Calculated properties

orthorhombic Sb$_2$Se$_3$ [#62], silver substitutional on antimony, Wyckoff position 4c, coordinated by 6 Se at an average distance of 2.95 Å / DD-RSH-CAM (remark: this charge state isn't settled) / shortest Ag–Se separation, defect charge -2 2.71 Å / off-center distance of the Ag dopant, charge state -2 0.63 Å / shortest Ag–Se separation, defect charge -4 2.75 Å / off-center distance of the Ag dopant, charge state -4 0.44 Å